First-principles data

Task: estimate the B3LYP-D4/C-PCM result for the third transition structure of aqueous OH⁻ cleaving the Ge-Si bond of GeH2(OH)-SiH3 (SiGe cluster model) with N(CH3)4⁺ present (3 further explicit waters, etchant at 1 mol/L, its parts already together, associative path; at this point: H transfer).
Answer: Ge–Si_LG distance (LG: leaving group) 4.192 Å and imaginary frequency magnitude 1210 cm^-1

Q: What does r2SCAN+rVV10 give for polar orthorhombic Hf0.5Zr0.5O2 (space group Pca2_1) with 9.38% of the cations replaced by Al and 9.38% by V (σ = 0, single SQS configuration, Hf13Zr13Al3V3O64)?
A: The density is 7.487 g cm⁻³ and the effective polar phonon frequency ω_eff is 222 cm^-1.

Task: estimate the DLPNO-CCSD(T)/CBS//B3LYP-D4 plus ωB97M-V/SMD solvation result for the aqueous oxidation of the Si-C bond of Si(OH)F2-CH3 (a cluster model of a low-k organosilicate) by H2O2 (3 further explicit waters, etchant at 1 mol/L, multistep oxidation) (remark: this method missed its lab check; in ωB97M-V/SMD it lies below a neighboring minimum, so is no barrier from that side).
Answer: ΔG_TS1 referenced to the separate reactants (Si–O bond making and H transfer, T = 25 °C) 60.5 kJ/mol

Q: What does harmonic transition-state theory on rev-vdW-DF2 give for the reaction CoCp2* → Co(Cp)* + (Cp)* on Co/Si-terminated CoSi(100) precovered with 10.2 H per nm² (1.56 nm² cell) (remark: this method missed its lab check on clean surfaces' barriers; includes a transfer of charge that depends on the cell, and is probably overstated; a lower path may have been missed; DFT didn't follow the whole path; may be too fast, as any rise to the separated fragments isn't counted)?
A: The 200 °C forward rate constant, log10(k/s⁻¹) is -2.8, the 300 °C forward rate constant, log10(k/s⁻¹) is -0.1 and the 400 °C forward rate constant, log10(k/s⁻¹) is 1.8.

Q: What does optB88-vdW on rev-vdW-DF2 geometries give for an ordered monolayer of the thiol C6H6S (R-SH → RS* + ½ H2, R = phenyl) on bare Rh(111) surface (remark: this kind of calculation missed its lab check; at one density or more, a ring has leant over, and binds through its carbons)?
A: The grafting density giving the lowest per-molecule energy (of 3.22, 4.02 and 4.6) is 3.22 molecules/nm².

Task: estimate the transition-state theory on PBEsol with r2SCAN+rVV10's prefactor result for a single In adatom on Si(100)-(2×1), with one OH and one H on each dimer, and every OH on the same side of the row (remark: the same calculation in r2SCAN+rVV10 missed its lab check on barriers).
Answer: adatom hop rate per path along the easy diffusion direction at 25 °C 170000 s⁻¹, adatom hop rate per path along the easy diffusion direction at 100 °C 4.1e+06 s⁻¹, adatom hop rate per path along the easy diffusion direction at 250 °C 1.6e+08 s⁻¹ and adatom hop rate per path along the easy diffusion direction at 400 °C 1.2e+09 s⁻¹

Q: What does r2SCAN+rVV10//rev-vdW-DF2 give for the net deposition reaction ZrBr4 (g) + 2 Si2H6 (g) -> ZrSi2 (s) + 2 SiBr2 (g) + 6 H2 (g) (remark: this method missed its lab check, putting depositions too far uphill)?
A: The electronic contribution to the reaction energy is 3.36 eV, the Gibbs free energy of reaction at 200 °C and 1 bar partial pressure of each gas is 0.41 eV, the Gibbs free energy of reaction at 300 °C and 1 bar partial pressure of each gas is -0.14 eV and the Gibbs free energy of reaction at 400 °C and 1 bar partial pressure of each gas is -0.70 eV.

Q: What does rev-vdW-DF2 give for the reaction SiH3Cl* → SiH3* + Cl* on Ni-terminated δ-Ni2Si(100) (axes b < a < c) precovered with 5.7 CO per nm² (1.05 nm² cell) (remark: this method missed its lab check on clean surfaces' barriers; the layer rearranges into a higher form than its reference, and a lower one may exist; the barrier may be too high, as the path starts above the reactants' lowest state; no saddle was found on the path)?
A: The energy at the proposed path's maximum minus that of the non-interacting adsorbed products is 0.84 eV.

Task: estimate the LC-ωPBE-D3(BJ)/SMD//B3LYP-D4 result for the breaking of the In-O bond in [In(OH)3-OSi(OH)3]⁻ (a model cluster for indium silicate) by H3PO4 in aqueous solution (3 additional explicit H₂O, etchant at 1 mol L⁻¹, path starting with binding of the new group at the metal center) (remark: this method missed its lab check; a structure keeps a stray imaginary mode; includes the metal's uptake of water; the metal may hold too few waters; forms with a further bridge, which can be much lower, were left out).
Answer: relative Gibbs energy of intermediate 1 (bond intact, new group other than H2O on the metal center, 25 °C, separated reactants = 0) -70.4 kJ/mol

Task: estimate the LAK on r2SCAN geometries result for an H atom (neighbours Ga at 1.66 Å (which has 3 O), Zn at 1.83 Å (3 O); nearest O at 2.65 and 2.75 Å) at an O vacancy holding one H (charge 0; as H on metal; the missing O was bonded to 1 In, 1 Ga and 1 Zn; nearest metals Ga at 1.7 Å, Zn at 2.2 Å, In at 2.6 Å, Zn at 3.1 Å and Zn at 3.5 Å) in low-density amorphous structure of InGaZnO4 at 5.53 grams per cubic centimetre (remark: a learned potential made the glass; this form is never the stable one in HSE06).
Answer: Ns↑ − Ns↓ in the atom's PAW sphere 0.006 electrons

Q: What does LAK on r2SCAN geometries give for an O atom (bonded to 2 In and 1 Ga; to 3 In and 1 Ga without the defect; 3.93 Å from the defect) at interstitial H (charge -1; as a hydroxyl; nearest metals Zn at 2.5 Å, In at 2.7 Å, Zn at 2.7 Å, Zn at 2.8 Å and In at 3.1 Å) in amorphous 2:1:3 indium-gallium-zinc oxide (remark: such values missed their lab check; a learned potential made the glass; metals trap two of the electrons, and in HSE06 such forms are almost never as stable as charge +1; includes a lasting rearrangement of the glass)?
A: The C_Q (e²qQ/h) of ¹⁷O is 4.22 MHz.

Task: estimate the harmonic transition-state theory on RPBE//rev-vdW-DF2 result for the dissociation of adsorbed NO into adsorbed N and O on Si/Ti-terminated Ti5Si3(0001) (remark: the program warned about an electronic state; an adsorbed atom has sunk below the surface).
Answer: common logarithm of the rate constant of the back reaction in s⁻¹ per site, at 300 °C and unit coverages -36.8